DFT results

r2SCAN+rVV10 run on single Mg atom on freestanding 1T-SnS2 monolayer with two S vacancies at nearest sites on opposite faces, at the top of the penetration barrier finished: distance from the sheet's mid-plane = 2.05 Å, Bader charge of Mg = 1.61 e, Hirshfeld moment of Mg = 0.00 μB, net spin moment = 0 μB, shortest Mg-S distance = 2.45 Å, shortest Mg-Sn distance = 2.94 Å
r2SCAN+rVV10 run on one Mg atom on free-standing pristine monolayer 1T-TiS2, where it lands (remark: this method missed its lab check) finished: distance from the sheet's mid-plane = 2.59 Å
r2SCAN+rVV10 run on lone In atom on a free-standing graphene membrane with a 21.8° tilt grain boundary consisting of pentagons and heptagons, at the top of the penetration barrier finished: distance from the sheet's mid-plane = 0.08 Å, Bader charge of In = 1.37 e, Hirshfeld moment of In = 0.02 μB, net spin moment = 1 μB, shortest In-C distance = 1.99 Å, deformation energy of the sheet = 11.98 eV
r2SCAN+rVV10 run on one Sn atom on a free-standing trigonal-prismatic (1H) MoSe2 monolayer with two adjacent Se top-bottom pairs missing, at its adsorption site (remark: this method missed its lab check) finished: distance from the sheet's mid-plane = 2.33 Å
r2SCAN+rVV10 run on single K atom on freestanding pristine monolayer 1T-HfS2, at its adsorption site (remark: this method missed its lab check) finished: distance from the sheet's mid-plane = 3.72 Å
r2SCAN+rVV10 run on one Mo atom on a free-standing trigonal-prismatic (1H) WSe2 monolayer with two adjacent Se top-bottom pairs missing, at the top of the penetration barrier finished: distance from the sheet's mid-plane = 0.57 Å, Bader charge of Mo = 0.27 e, Hirshfeld moment of Mo = 0.00 μB, net spin moment = 0 μB, shortest Mo-W distance = 2.35 Å, shortest Mo-Se distance = 2.69 Å
r2SCAN+rVV10 run on one Ag atom on free-standing graphene with a four-atom vacancy (one C plus its three nearest neighbours removed) whose 6 rim atoms each carry one H, at the top of the penetration barrier finished: distance from the sheet's mid-plane = 0.04 Å, Bader charge of Ag = 0.55 e, Hirshfeld moment of Ag = 0.04 μB, net spin moment = 1 μB, shortest Ag-H distance = 2.08 Å, shortest Ag-C distance = 2.29 Å
r2SCAN+rVV10 run on Cr adatom on free-standing 1H-MoSe2 monolayer with a MoSe_6 vacancy, one Mo removed with all six nearest Se, at the top of the penetration barrier finished: distance from the sheet's mid-plane = 0.36 Å, Bader charge of Cr = 0.61 e, Hirshfeld moment of Cr = 4.01 μB, net spin moment = 0 μB, shortest Cr-Mo distance = 2.99 Å, deformation energy of the sheet = 1.08 eV